tetragonal PbZn₂HgS₄ (I4̄2m, No. 121)
functional: PBEsol
remark: doubtful: the cell and its end members may not have kept one structure
enthalpy of mixing ΔH_mix from the I4̄2m end members PbHg₃S₄ and PbZn₃S₄: 6.783 meV atom⁻¹